First-principles data

In2MnFeO6 in P-6m2
functional: DFT-LDA
remark: doubtful: it includes the strain energy of another functional's geometry
formation enthalpy: -1.74 eV/atom

Ag1 Fe2 Mn3 O8 in R3m, no. 160, at 3 GPa
functional: DFT (PBEsol)
volume: 10.3 A^3/atom

Ga1 Ge2 S5 Sb1 in P3m1, no. 156
functional: rev-vdW-DF2
crystallographic density D_x: 4.419 g/cc
mean distance to the closest neighbouring atom: 2.607 angstrom
length of lattice vector a: 3.768 angstrom
c lattice constant: 15.19 angstrom
average S-site bond length (first coordination sphere): 2.675 angstrom

KRe2S6 in Fd-3m, at 8 GPa
functional: LAK
DOS near E_F (about ±0.4 eV): 0.740 states/eV per atom

Al1 Se3 Y1 in Imma, no. 74
functional: HSE06@PBE
calculated minimum direct band gap: 1.393 eV

PbSe, sheet, -0.5% uniaxial strain in its plane, at right angles to a shortest lattice vector
functional: r2SCAN meta-GGA
CBM depth below vacuum: 2.98 eV

stannic sulfide in Fd-3m, no. 227
functional: DFT (PBEsol)
formation enthalpy: -0.43 eV/atom
experimental value: SnS2 (P-3m1): formation enthalpy -153.6 kJ/mol (298 K)

Re1 Se8 W3 in Pmm2, no. 25
functional: rev-vdW-DF2
formation enthalpy: -0.41 eV/atom

Mo2S3Se, sheet
functional: DFT (PBEsol)
electron effective mass: 0.53 mₑ

ZrSi2O6 in C222, -1% uniaxial strain along [100]
functional: DFT (PBE)
longest center-to-vertex distance in the O coordination polyhedron: 1.632 angstrom
average Poisson strain: 0.345 %

GeSSe in P21/m
functional: PBE+D3(BJ)
volume: 20.8 A^3/atom

Al10 Co1 Mo1 in R-3, no. 148, -1% [1-100] uniaxial strain
functional: DFT (PBE)
DOS near E_F (about ±0.4 eV): 0.452 states/eV per atom